First-principles data

cubic antiperovskite Ca3SbN by DFT (r2SCAN) => density 3.73 g/cm³, energy above competing phases -130 meV/atom, cohesive energy 4.02 eV/atom
tetragonal CsCu2S2 (I4/mmm) by DFT (r2SCAN) => volume 22 Å³/atom
cubic TiRe (Pm-3m), (110) surface plane by DFT (r2SCAN) => work function 4.7 eV
monoclinic SrScHf2N4 (C2/m) by DFT (r2SCAN) => volume 13 Å³/atom